the reaction Rh(acac)(cod)* → Rh(cyclo[CH2CH2CHCHCH2CHCHCH])(acac)* + H* on Rh(111) precovered with 1.3 acac per nm², 1.57 nm² cell, acac: acetylacetonate, cod: 1,5-cyclooctadiene
functional: harmonic transition-state theory on r2SCAN+rVV10//rev-vdW-DF2
remark: the same calculation in rev-vdW-DF2 missed its lab check on clean surfaces' barriers; the slab's lower magnetic state isn't used; may be too fast, as any rise to the separated fragments isn't counted
log10 k_f(200 °C) in s⁻¹: 6.4
log10 k_f(300 °C) in s⁻¹: 7.5
log10 k_f(400 °C) in s⁻¹: 8.3

surface reaction SiH(CH₃)₂_ads → SiHCH₃_ads + CH₃_ads over Mo(110)
functional: harmonic transition-state theory on RPBE//rev-vdW-DF2
log10 k_f(200 °C) in s⁻¹: 7.2
log10 k_f(300 °C) in s⁻¹: 8.2
log10 k_f(400 °C) in s⁻¹: 8.9
log10 of the site-normalized backward rate constant in s⁻¹ at unit coverages, 300 °C: 2.3